Calculated properties

Calculations on an atomically thin sheet of Ta5Te2 (space group I4/mmm) (1 ML) with rVV10 yield a cleavage energy E_cl of 0.59 J m⁻².
Calculations on Ti3SiO8 (space group P3m1) with GW (G0W0 from HSE06) yield a calculated E_g of 6.75 eV.
With DFT-r2SCAN, we obtain for the neutral Cu(In) defect in InCu4Gd (space group F-43m) (24-atom supercell) (remark: doubtful) a total magnetization of the cell of 29.11 μB and a maximum spin magnetic moment on a single atom of 6.838 μB.
Calculations on GaIn2AsSb2 (space group I-4m2) with DFT-HSE06 yield a calculated minimum direct band gap of 0.197 eV.
Calculations on an atomically thin sheet of Mn2MgCl6 (space group C2/m) (1 ML) with vdW-DF2 (remark: not the ground state) yield a valence band maximum below the vacuum level of 6.98 eV.
Calculations on the (110) surface of Sc5AuCu4 (space group P4/mmm) (9.2 Å film) with DFT-PBEsol yield a density of states within about 0.2 eV of the Fermi energy of 0.964 states/eV per atom.
With MACE-MPA-0 (machine-learned potential), we obtain for ZnCaTeO5 (space group C2/c) (remark: without LO-TO splitting) a highest Γ-point phonon frequency of 739 cm-1.
With DFT-r2SCAN, we obtain for the (10-10) facet of Sn2Ga3PtCa3 (space group P-62m) (6.2 Å thick film) an E_surf of 0.84 J m⁻².